{"formula": "layered RhLiO2", "xc": "DD-r2SCANH with spin-orbit coupling", "calculated bandgap energy [eV]": 3.50}
{"formula": "Pt2IrCa6", "sg": "P-62m", "xc": "r2SCAN meta-GGA", "calculated bandgap energy [eV]": 0.00}
{"formula": "Hf2GeS6", "sg": "P-3m1", "xc": "HSE06 hybrid DFT", "calculated bandgap energy [eV]": 1.18}
{"formula": "chalcopyrite CdSiAs2", "xc": "DD-r2SCANH with spin-orbit coupling", "calculated bandgap energy [eV]": 1.73, "expt.": "band gap 1.51 eV (chalcopyrite)"}
{"formula": "Mo3Nb2O14", "sg": "Cm", "xc": "HSE06 hybrid DFT", "calculated bandgap energy [eV]": 3.12}
{"formula": "WOSe2", "sg": "P4/mbm", "xc": "HSE06 hybrid DFT", "calculated bandgap energy [eV]": 0.00}
{"formula": "C49 ZrSi2", "xc": "r2SCAN+rVV10", "calculated bandgap energy [eV]": 0.00, "expt.": "band gap 0 eV (metallic, no gap)"}
{"formula": "PaAgTe3", "sg": "Cmcm", "xc": "HSE06 hybrid DFT", "calculated bandgap energy [eV]": 0.33}